Relaxed structures from a DFT study of N on Te's site at the Te core of the 30° Shockley partial in CdTe (F-43m)

They can include metastable forms and reference structures, such as a clean host or a free molecule. Learned potentials proposed many of the starting structures, and made any amorphous part.

The defect in the dipole's cell (Cd288NTe287, net moment 1 μB), relaxed in r2SCAN:
576
Lattice="24.8616 -22.7179 1.0841 23.4425 22.7179 -1.3517 0 0 18.5481" pbc="T T T"
Cd 33.179 11.882 -0.672
Te 30.521 10.887 -0.554
Cd 17.09 11.756 -0.551
Te 19.804 7.041 -0.486
Te 27.886 7.082 -0.455
Cd 30.54 8.062 -0.531
Te 22.477 10.836 -0.488
Cd 25.153 11.796 -0.49
Te 17.124 14.62 -0.55
Te 25.18 14.636 -0.466
Cd 19.817 15.553 -0.473
Cd 27.86 15.611 -0.513
Cd 27.951 4.25 -0.358
Cd 22.479 7.989 -0.448
Te 19.885 18.406 -0.391
Te 27.917 18.444 -0.424
Cd 22.585 19.368 -0.375
Te 30.871 -0.517 -0.13
Cd 25.5 0.459 -0.136
Cd 33.481 0.511 -0.134
Te 20.347 -4.256 0.125
Cd 31.099 -3.358 0.108
Cd 23.008 -3.32 0.057
Te 36.62 -4.216 0.204
Te 17.76 -8.031 0.341
Cd 36.598 -7.104 0.324
Cd 14.978 -3.227 0.29
Cd 12.365 -6.977 0.56
Te 12.302 -4.16 0.615
Cd 39.331 -3.387 0.607
Te 9.724 -8.021 0.723
Cd 7.158 -3.284 0.822
Te 7.407 -0.455 0.866
Te 39.595 -0.507 0.912
Te 47.605 -0.504 0.852
Cd 44.958 0.465 0.916
Cd 4.741 0.471 1.024
Te 4.925 3.307 1.317
Cd 7.664 4.181 1.31
Cd 39.955 4.381 1.323
Te 7.677 7.049 1.435
Te 39.929 7.183 1.405
Cd 37.233 0.756 1.567
Te 37.254 3.511 1.637
Cd 10.373 7.971 1.574
Cd 34.537 8.137 1.624
Te 34.531 10.947 1.637
Cd 13.07 11.779 1.646
Te 13.132 3.2 1.664
Te 15.769 7.045 1.747
Cd 15.787 4.183 1.817
Te 31.901 7.114 1.784
Cd 18.449 7.978 1.827
Te 18.447 10.835 1.776
Te 26.501 10.855 1.828
Cd 21.129 11.776 1.828
Cd 29.17 11.825 1.77
Te 21.16 14.625 1.845
Te 29.175 14.653 1.805
Te 21.249 3.288 1.942
Cd 31.932 4.293 1.868
Te 23.852 7.065 1.877
Cd 26.52 8.019 1.861
Cd 23.846 15.583 1.855
Te 23.908 18.425 1.937
Cd 26.597 19.407 1.896
Te 29.308 3.286 1.967
Cd 23.917 4.224 1.972
Cd 13.589 0.339 2.059
Cd 21.419 0.452 2.143
Te 18.76 -0.48 2.166
Te 26.862 -0.5 2.19
Te 34.868 -0.507 2.196
Cd 29.511 0.46 2.173
Cd 24.419 -18.454 2.44
Te 24.374 -4.263 2.382
Te 32.495 -4.276 2.442
Cd 18.968 -3.297 2.427
Cd 27.045 -3.335 2.373
Te 21.727 -19.423 2.513
Te 24.479 -15.616 2.528
Cd 27.169 -14.671 2.501
Te 27.181 -11.827 2.525
Cd 29.872 -10.905 2.543
Te 29.853 -8.053 2.496
Te 21.78 -8.031 2.54
Cd 24.453 -7.097 2.484
Cd 35.184 -3.378 2.486
Cd 19.177 -14.615 2.621
Te 35.247 -11.877 2.63
Cd 21.824 -10.859 2.567
Cd 32.54 -7.141 2.553
Te 16.32 -4.26 2.577
Te 19.144 -11.797 2.663
Te 37.946 -8.06 2.658
Cd 16.395 -7.075 2.651
Cd 13.757 -10.802 2.827
Te 13.714 -7.986 2.859
Cd 40.643 -7.161 2.851
Te 40.7 -4.291 2.924
Cd 43.417 -3.37 3.013
Cd 11.096 -3.27 3.047
Cd 8.403 -7.079 3.058
Te 8.423 -4.263 3.147
Te 43.601 -0.518 3.223
Cd 40.99 0.515 3.237
Te 3.34 -0.47 3.342
Te 11.174 -0.469 3.349
Cd 8.559 0.522 3.269
Cd 0.68 0.468 3.427
Te 41.189 3.32 3.624
Te 8.961 3.328 3.687
Cd 38.585 8.138 3.73
Cd 11.719 4.18 3.909
Te 11.705 7.046 3.917
Te 35.903 7.214 3.932
Cd 35.856 4.419 3.968
Te 14.409 10.83 3.981
Cd 33.175 11.868 3.968
Cd 14.4 7.955 4.061
Cd 30.538 8.053 4.106
Te 30.516 10.878 4.084
Cd 17.094 11.763 4.091
Cd 25.156 11.799 4.149
Te 17.127 14.626 4.089
Cd 27.848 15.608 4.129
Te 17.217 3.283 4.166
Te 33.286 3.316 4.193
Te 19.819 7.07 4.16
Te 27.883 7.077 4.18
Cd 22.496 8.003 4.194
Te 22.479 10.847 4.151
Te 25.17 14.637 4.174
Cd 19.82 15.557 4.165
Te 19.886 18.41 4.246
Te 27.888 18.44 4.213
Te 25.294 3.286 4.301
Cd 19.884 4.224 4.257
Cd 27.947 4.245 4.277
Cd 22.585 19.375 4.261
Te 14.901 -0.494 4.517
Te 22.82 -0.484 4.473
Te 30.87 -0.516 4.506
Cd 25.478 0.454 4.484
Cd 33.48 0.511 4.503
Cd 17.533 0.468 4.557
Te 25.739 -19.413 4.749
Cd 28.443 -18.465 4.72
Te 20.337 -4.253 4.744
Te 28.419 -4.275 4.703
Cd 31.097 -3.357 4.744
Cd 22.998 -3.313 4.686
Cd 20.437 -18.436 4.838
Te 28.505 -15.618 4.813
Cd 31.212 -14.709 4.837
Cd 25.838 -10.883 4.843
Te 25.807 -8.042 4.806
Cd 28.487 -7.12 4.808
Te 36.621 -4.216 4.841
Te 20.474 -15.608 4.931
Cd 23.159 -14.654 4.851
Te 23.155 -11.82 4.882
Te 31.222 -11.848 4.861
Cd 33.916 -10.93 4.95
Te 33.916 -8.058 4.881
Cd 20.415 -7.079 4.852
Cd 15.012 -3.284 4.923
Cd 17.794 -10.846 4.985
Te 17.748 -8.028 4.964
Cd 36.598 -7.104 4.961
Te 15.109 -11.766 5.131
Cd 12.412 -7.088 5.235
Cd 39.332 -3.387 5.244
Te 12.385 -4.282 5.34
Te 9.733 -8.037 5.365
Cd 7.128 -3.298 5.479
Te 39.599 -0.506 5.55
Te 47.617 -0.498 5.473
Cd 44.967 0.465 5.545
Te 7.248 -0.464 5.593
Cd 4.611 0.49 5.715
Cd 12.487 0.308 5.853
Te 4.889 3.322 5.967
Cd 7.614 4.243 6.008
Cd 39.955 4.385 5.958
Te 39.925 7.189 6.036
Te 7.666 7.095 6.096
Cd 37.236 0.756 6.204
Te 13.037 3.166 6.219
Te 37.254 3.512 6.273
Cd 10.385 7.954 6.259
Cd 34.534 8.126 6.262
Te 34.531 10.934 6.275
Cd 13.066 11.788 6.287
Te 15.74 6.97 6.385
Te 31.898 7.107 6.421
Te 18.434 10.812 6.414
Cd 29.171 11.824 6.408
Te 29.174 14.651 6.44
Cd 15.746 4.073 6.46
Cd 31.93 4.287 6.505
Te 23.862 7.072 6.517
Cd 18.409 7.948 6.468
Cd 26.529 8.022 6.499
Te 26.502 10.857 6.466
Cd 21.115 11.762 6.468
Te 21.149 14.614 6.485
Cd 23.833 15.575 6.496
Cd 26.581 19.393 6.545
Te 21.272 3.294 6.588
Te 29.304 3.283 6.603
Cd 23.934 4.234 6.614
Te 23.893 18.418 6.578
Te 26.849 -0.5 6.816
Te 34.87 -0.506 6.833
Cd 21.504 0.462 6.807
Cd 29.5 0.456 6.805
Te 18.863 -0.479 6.883
Te 24.366 -4.26 7.011
Cd 27.038 -3.335 7.008
Te 21.726 -19.423 7.147
Cd 24.417 -18.453 7.07
Cd 27.172 -14.672 7.133
Te 29.854 -8.053 7.131
Cd 24.446 -7.095 7.117
Te 32.494 -4.275 7.078
Cd 35.184 -3.378 7.123
Cd 18.981 -3.308 7.063
Te 24.481 -15.615 7.161
Te 27.182 -11.827 7.159
Cd 21.82 -10.855 7.202
Cd 29.872 -10.906 7.174
Te 21.77 -8.026 7.171
Cd 32.54 -7.139 7.188
Te 16.342 -4.267 7.242
Cd 19.176 -14.614 7.257
Te 35.25 -11.887 7.281
Te 19.14 -11.795 7.295
Te 37.946 -8.054 7.297
Cd 16.411 -7.073 7.294
Cd 13.77 -10.848 7.477
Te 13.749 -8.039 7.539
Cd 40.644 -7.158 7.489
Te 40.702 -4.288 7.562
Cd 8.404 -7.089 7.696
Cd 43.419 -3.365 7.651
Cd 11.075 -3.227 7.664
Te 8.42 -4.275 7.783
Te 43.611 -0.514 7.859
Cd 8.643 0.422 7.908
Cd 40.997 0.516 7.872
Te 3.278 -0.482 8.029
Cd 0.63 0.473 8.084
Te 11.228 -0.5 8.173
Te 8.934 3.273 8.323
Te 41.19 3.322 8.259
Cd 38.588 8.123 8.374
Cd 11.703 4.021 8.564
Cd 35.855 4.414 8.606
Te 11.714 6.939 8.568
Te 35.902 7.209 8.571
Te 14.402 10.812 8.613
Cd 33.177 11.862 8.605
Cd 14.38 7.934 8.683
Cd 30.54 8.052 8.744
Te 30.517 10.876 8.721
Cd 17.085 11.754 8.726
Te 17.121 14.618 8.726
Te 17.198 3.228 8.805
Te 33.284 3.314 8.831
Te 19.811 7.053 8.79
Te 27.885 7.078 8.82
Cd 22.486 7.995 8.828
Te 22.475 10.84 8.788
Cd 25.152 11.795 8.786
Te 25.17 14.634 8.81
Cd 19.815 15.553 8.804
Cd 27.848 15.605 8.767
Te 25.302 3.288 8.943
Cd 19.85 4.202 8.881
Cd 27.953 4.247 8.917
Te 19.881 18.407 8.885
Te 27.894 18.437 8.851
Cd 22.579 19.372 8.906
Te 14.833 -0.546 9.03
Te 22.856 -0.486 9.144
Te 30.865 -0.517 9.139
Cd 25.509 0.458 9.134
Cd 33.476 0.508 9.138
Cd 17.426 0.372 9.218
Te 28.415 -4.277 9.336
Cd 23.008 -3.318 9.328
Te 25.717 -19.41 9.39
Cd 28.416 -18.454 9.37
Te 25.803 -8.042 9.438
Cd 28.486 -7.125 9.444
Te 20.348 -4.254 9.39
Cd 31.093 -3.358 9.38
Cd 20.44 -18.436 9.475
Te 28.494 -15.609 9.456
Cd 23.162 -14.655 9.487
Cd 31.192 -14.68 9.496
Te 23.154 -11.82 9.516
Te 31.216 -11.827 9.505
Cd 25.838 -10.884 9.479
Te 33.916 -8.05 9.519
Cd 20.422 -7.079 9.496
Te 36.621 -4.214 9.479
Te 20.475 -15.606 9.566
Cd 17.798 -10.851 9.624
Cd 33.915 -10.92 9.588
Te 17.757 -8.035 9.61
Cd 36.599 -7.102 9.601
Cd 15.031 -3.249 9.609
Te 15.117 -11.784 9.787
Cd 12.412 -7.084 9.88
Cd 39.333 -3.385 9.882
Te 9.735 -8.045 10.001
Te 12.393 -4.29 9.957
Cd 7.137 -3.298 10.123
Te 47.608 -0.501 10.14
Te 7.24 -0.467 10.241
Te 39.599 -0.505 10.183
Cd 44.96 0.465 10.195
Cd 4.608 0.488 10.367
Te 4.879 3.322 10.603
Cd 7.603 4.238 10.63
Cd 39.957 4.379 10.596
Te 7.663 7.09 10.731
Te 39.928 7.181 10.68
Cd 37.235 0.753 10.842
Te 13.114 3.154 10.925
Te 37.254 3.509 10.911
Cd 10.386 7.945 10.861
Cd 34.536 8.128 10.901
Te 34.531 10.936 10.916
Cd 13.067 11.775 10.922
Te 15.76 7.024 11.017
Cd 29.171 11.824 11.044
Cd 15.766 4.154 11.073
Cd 31.933 4.289 11.144
Te 31.899 7.109 11.061
Cd 18.436 7.968 11.1
Cd 26.524 8.022 11.136
Te 18.441 10.828 11.051
Te 26.501 10.856 11.103
Cd 21.123 11.771 11.104
Te 21.155 14.621 11.122
Te 29.18 14.65 11.075
Cd 23.841 15.579 11.134
Te 21.259 3.294 11.219
Te 29.308 3.284 11.244
Cd 23.924 4.231 11.248
Te 23.856 7.071 11.153
Te 23.902 18.421 11.216
Cd 26.592 19.4 11.182
Cd 13.551 0.278 11.349
Cd 29.511 0.458 11.447
Te 18.86 -0.493 11.528
Te 26.862 -0.5 11.468
Te 34.867 -0.507 11.468
Cd 21.498 0.466 11.452
Cd 27.045 -3.335 11.646
Cd 24.414 -18.451 11.721
Te 24.374 -4.262 11.654
Te 32.491 -4.275 11.714
Cd 19.003 -3.315 11.72
Te 21.723 -19.422 11.788
Te 24.478 -15.614 11.803
Cd 27.17 -14.67 11.783
Te 27.179 -11.826 11.8
Cd 21.822 -10.859 11.839
Cd 29.871 -10.908 11.828
Te 29.851 -8.054 11.772
Te 21.777 -8.031 11.812
Cd 24.451 -7.098 11.756
Cd 32.537 -7.139 11.827
Cd 35.181 -3.378 11.759
Cd 19.177 -14.616 11.894
Te 35.25 -11.896 11.91
Te 19.142 -11.797 11.937
Te 37.945 -8.065 11.933
Cd 16.413 -7.1 11.942
Te 16.368 -4.292 11.887
Cd 13.767 -10.845 12.122
Cd 40.642 -7.164 12.127
Te 13.745 -8.036 12.189
Te 40.699 -4.293 12.2
Cd 8.409 -7.084 12.327
Cd 43.416 -3.371 12.291
Cd 11.127 -3.288 12.307
Te 8.441 -4.272 12.417
Te 43.601 -0.52 12.501
Cd 8.59 0.474 12.548
Cd 40.99 0.514 12.512
Te 3.312 -0.48 12.701
Te 11.191 -0.512 12.739
Cd 0.66 0.47 12.737
Te 8.955 3.297 12.941
Te 41.189 3.319 12.9
Cd 38.589 8.126 13.013
Cd 11.722 4.094 13.2
Cd 35.857 4.417 13.243
Te 11.71 6.983 13.198
Te 35.904 7.212 13.21
Cd 33.177 11.876 13.242
Cd 14.39 7.935 13.33
Te 14.405 10.813 13.254
Te 17.198 3.267 13.433
Te 19.812 7.061 13.431
Cd 30.54 8.058 13.381
Te 22.478 10.843 13.426
Te 30.52 10.883 13.358
Cd 17.088 11.752 13.367
Cd 25.155 11.798 13.424
Te 17.123 14.617 13.364
Te 25.176 14.637 13.447
Cd 19.816 15.551 13.442
Cd 27.856 15.607 13.402
Te 33.287 3.316 13.47
Cd 19.864 4.213 13.524
Te 27.885 7.08 13.456
Cd 22.488 7.999 13.468
Te 19.884 18.404 13.523
Te 27.912 18.438 13.482
Cd 22.584 19.368 13.542
Te 25.298 3.289 13.578
Cd 27.95 4.249 13.553
Te 22.848 -0.485 13.79
Te 30.871 -0.516 13.781
Cd 17.5 0.449 13.844
Cd 25.501 0.458 13.776
Cd 33.481 0.51 13.777
Te 14.871 -0.502 13.853
Te 25.731 -19.411 14.032
Cd 28.436 -18.461 14.022
Te 20.36 -4.263 14.042
Te 28.418 -4.274 13.976
Cd 31.096 -3.356 14.018
Cd 23.017 -3.316 13.97
Cd 20.436 -18.437 14.115
Te 28.501 -15.615 14.1
Cd 23.158 -14.655 14.126
Te 31.22 -11.855 14.148
Cd 25.836 -10.883 14.118
Te 25.805 -8.042 14.078
Cd 20.427 -7.088 14.136
Cd 28.486 -7.119 14.082
Te 36.618 -4.218 14.114
Te 20.473 -15.608 14.205
Cd 31.212 -14.717 14.156
Te 23.153 -11.82 14.155
Cd 33.915 -10.935 14.221
Te 33.914 -8.062 14.153
Cd 36.595 -7.107 14.234
Cd 15.006 -3.293 14.187
Cd 17.8 -10.854 14.267
Te 17.761 -8.037 14.262
Te 15.117 -11.78 14.43
Cd 12.414 -7.058 14.525
Cd 39.329 -3.389 14.518
Te 9.74 -8.03 14.639
Te 12.382 -4.26 14.645
Cd 7.151 -3.282 14.749
Te 39.595 -0.508 14.822
Te 47.604 -0.504 14.774
Cd 44.957 0.465 14.83
Te 7.347 -0.464 14.932
Cd 4.703 0.475 15.026
Te 4.922 3.314 15.245
Cd 39.956 4.38 15.235
Cd 7.678 4.154 15.319
Te 39.929 7.182 15.319
Cd 12.522 0.136 15.418
Te 7.681 7.029 15.387
Cd 37.234 0.755 15.478
Te 13.021 3.056 15.53
Te 37.254 3.511 15.549
Cd 10.383 7.94 15.513
Cd 34.536 8.133 15.537
Te 34.532 10.943 15.551
Cd 13.063 11.78 15.557
Cd 15.705 4.041 15.721
Te 15.73 6.944 15.653
Te 31.9 7.113 15.697
Cd 18.398 7.93 15.738
Te 18.431 10.798 15.688
Te 26.51 10.864 15.739
Cd 21.111 11.754 15.742
Cd 29.179 11.843 15.681
Te 29.198 14.671 15.711
Cd 31.932 4.292 15.78
Te 23.861 7.072 15.79
Cd 26.528 8.028 15.773
Te 21.152 14.608 15.758
Cd 23.837 15.57 15.77
Cd 26.6 19.382 15.812
Te 21.261 3.292 15.858
Te 29.307 3.286 15.879
Cd 23.926 4.232 15.886
Te 23.906 18.413 15.851
Te 26.862 -0.499 16.105
Te 34.869 -0.507 16.107
Cd 21.48 0.462 16.098
Cd 29.511 0.46 16.085
Te 18.835 -0.487 16.175
Te 24.378 -4.263 16.296
Cd 18.983 -3.314 16.346
Cd 27.048 -3.334 16.287
Te 21.724 -19.423 16.425
Cd 24.415 -18.454 16.355
Te 24.476 -15.616 16.439
Cd 27.167 -14.672 16.417
Te 27.179 -11.827 16.436
Te 29.852 -8.052 16.406
Cd 24.454 -7.098 16.396
Te 32.493 -4.275 16.35
Cd 35.183 -3.379 16.396
Cd 19.178 -14.618 16.534
Te 35.248 -11.899 16.55
Cd 21.824 -10.86 16.48
Cd 29.869 -10.904 16.454
Te 21.78 -8.032 16.455
Cd 32.538 -7.139 16.458
Te 16.339 -4.261 16.522
Te 19.145 -11.8 16.577
Te 37.943 -8.061 16.569
Cd 16.41 -7.067 16.579
N 10.982 -0.763 16.654
Cd 13.766 -10.83 16.761
Te 13.745 -8.019 16.828
Cd 40.641 -7.162 16.762
Te 40.698 -4.292 16.835
Cd 43.415 -3.369 16.925
Cd 11.088 -2.918 16.894
Cd 8.424 -7.033 16.958
Te 8.485 -4.221 17.045
Te 43.6 -0.519 17.137
Cd 9.118 0.234 17.145
Cd 40.989 0.513 17.148
Te 3.305 -0.494 17.302
Cd 0.657 0.472 17.362
Te 41.189 3.318 17.537
Te 9.048 3.133 17.6
Cd 38.588 8.129 17.65
Cd 11.746 4.081 17.833
Te 11.724 6.969 17.838
Te 35.903 7.214 17.845
Cd 35.855 4.419 17.88
Te 14.406 10.818 17.884
Cd 14.399 7.944 17.951
Te 17.17 3.235 18.074
Te 33.286 3.317 18.105
Te 14.608 -0.529 18.181
Te 25.298 3.289 18.215
Cd 19.838 4.186 18.154
Te 22.847 -0.489 18.421
Cd 17.25 0.378 18.4
Cd 28.442 -18.467 18.642
Te 28.421 -4.276 18.615
Te 25.735 -19.411 18.664
Te 28.499 -15.619 18.73
Te 25.808 -8.043 18.717
Cd 28.489 -7.122 18.719
Cd 20.438 -18.438 18.752
Te 20.474 -15.61 18.843
Cd 23.159 -14.656 18.764
Cd 31.201 -14.697 18.762
Te 23.156 -11.822 18.794
Te 31.218 -11.842 18.775
Cd 25.838 -10.883 18.755
Te 33.914 -8.051 18.788
Cd 20.426 -7.08 18.774
Cd 33.911 -10.919 18.85
Cd 17.8 -10.848 18.9
Te 15.118 -11.777 19.062
